Calculated properties

formula; symmetry; system; functional; remark; result
Fe2Pd6Cu; Fmmm, no. 69; -; DFT-HSE06; -; "density of states N(E) averaged over approximately EF ± 0.2 eV 0.325 states/eV per atom; spin polarisation near the Fermi level -39.46 %; largest on-site spin moment 3.760 μ_B"
TaMo10; C2/m, no. 12; (110) surface plane, thickness t = 8.3 Å; DFT-HSE06; -; density of states N(E) averaged over approximately EF ± 0.2 eV 0.669 states/eV per atom
Pt5Ag; P4/mmm, no. 123; (110) surface plane, thickness t = 5.9 Å; DFT-r2SCAN; -; density of states N(E) averaged over approximately EF ± 0.2 eV 1.368 states/eV per atom
AgCu4; P4/mmm, no. 123; (110) surface plane, thickness t = 7.6 Å; DFT-r2SCAN; -; density of states N(E) averaged over approximately EF ± 0.2 eV 0.321 states/eV per atom
MgY3Ir3Zn2; Amm2, no. 38; -; DFT-HSE06; -; density of states N(E) averaged over approximately EF ± 0.2 eV 0.406 states/eV per atom
PtNi5Al6; Cmmm, no. 65; (010) surface plane, thickness t = 6.2 Å; r²SCAN+rVV10; -; density of states N(E) averaged over approximately EF ± 0.2 eV 0.420 states/eV per atom
BaAgF6; R-3m; -; v2-sregTM; -; density of states N(E) averaged over approximately EF ± 0.2 eV 0.680 states/eV per atom
dicobalt nitride; -; (100)-oriented film, thickness ~8 Å, Ir replacing the outermost Co atoms; vdW-DF3-opt2; -; density of states N(E) averaged over approximately EF ± 0.2 eV 0.894 states/eV per atom
Y4RuNi3; P4/mmm, no. 123; -; r²SCAN+rVV10; -; density of states N(E) averaged over approximately EF ± 0.2 eV 0.525 states/eV per atom
Fe3Co2Pt4Ni; Pmm2; (110) surface, 8.6 Å film; DFT-r2SCAN; -; "density of states N(E) averaged over approximately EF ± 0.2 eV 0.653 states/eV per atom; spin polarisation near the Fermi level -57.49 %; largest on-site spin moment 3.468 μ_B"
Ti4AuGaC2; P-6m2, no. 187; -; DFT-r2SCAN; -; density of states N(E) averaged over approximately EF ± 0.2 eV 0.615 states/eV per atom
Ca2Ag; Pnma, no. 62; (110) surface plane, thickness t = 5.3 Å; MVS; doubtful; density of states N(E) averaged over approximately EF ± 0.2 eV 0.711 states/eV per atom
Ag8Zn2Ga; -; (001) film, about 12 Å thick (on the ordered crystal's own axes), with Au for the outermost Ag; DFT-HSE06; -; density of states N(E) averaged over approximately EF ± 0.2 eV 0.299 states/eV per atom
ScHfIr2; P4/mmm; (110) surface, 6.6 Å film; r²SCAN+SOC; -; density of states N(E) averaged over approximately EF ± 0.2 eV 0.635 states/eV per atom
YAu6Al; C2/m, no. 12; (010) surface plane, thickness t = 4.3 Å; DFT-HSE06; doubtful; density of states N(E) averaged over approximately EF ± 0.2 eV 0.300 states/eV per atom
V2Ru2Ga; Cmcm, no. 63; -; DFT-PBEsol; -; density of states N(E) averaged over approximately EF ± 0.2 eV 0.506 states/eV per atom
VW; Fd-3m; (111) surface, 14.1 Å film; AM05; -; density of states N(E) averaged over approximately EF ± 0.2 eV 0.930 states/eV per atom
ordered ScPtGa1.5Al0.5; Cm, no. 8; (010) surface plane, thickness t = 10.5 Å; DFT-PBEsol; -; density of states N(E) averaged over approximately EF ± 0.2 eV 0.522 states/eV per atom
Mg5In2Ga; I4/mmm, no. 139; -; r²SCAN+SOC; -; density of states N(E) averaged over approximately EF ± 0.2 eV 0.376 states/eV per atom
BaPtGa3; -; (100)-oriented film, approximately 11 Å thick; DFT-r2SCAN; -; density of states N(E) averaged over approximately EF ± 0.2 eV 0.572 states/eV per atom
ordered Ba0.5Sr0.5Au2; P6/mmm, no. 191; (11-20) surface plane, thickness t = 9.5 Å; DFT-PBEsol; -; density of states N(E) averaged over approximately EF ± 0.2 eV 0.389 states/eV per atom
Ni3Cu; P4/mmm, no. 123; -; DFT-PBEsol; -; "density of states N(E) averaged over approximately EF ± 0.2 eV 1.328 states/eV per atom; mean Fermi speed 2.307 10⁵ m/s; spin polarisation near the Fermi level -72.25 %; largest on-site spin moment 0.637 μ_B"
Pd5AuIn6; P2/m, no. 10; (001) surface plane, thickness t = 20.9 Å; DFT-r2SCAN; -; density of states N(E) averaged over approximately EF ± 0.2 eV 0.329 states/eV per atom
Ba6PdAg5; Cmmm; (100) surface, 8.4 Å film; N12; -; density of states N(E) averaged over approximately EF ± 0.2 eV 0.824 states/eV per atom